Calculated properties

harmonic transition-state theory on RPBE//rev-vdW-DF2 predicts that the reaction BI3* → BI2* + I* on Mo(321) (remark: the saddle is mainly another motion than the bond's breaking; a reactant or product has no intact minimum; further bonds break past the saddle) has a log10 of the reaction probability per gas-surface collision at 300 °C of 0.0.